Simulation summary

* VZr in Pm-3m: r2SCAN magnetic moment 0.00 μB/atom
* MnPtFe6 in P4/mmm, No. 123: PBEsol (remark: doubtful) magnetic moment 0.91 μB/atom
* SnSiGe2 in Cm, No. 8: PBE density of states within about 0.4 eV of the Fermi level 0.090 states/eV per atom, energy relative to the Cm order with 61% unlike pairs 23.04 meV/atom
* MgZnO2 in R-3m, -2% uniaxial strain along [0001]: PBEsol energy relative to the unstrained cell 3.373 meV/atom, uniaxial stress, positive in tension -5.428 GPa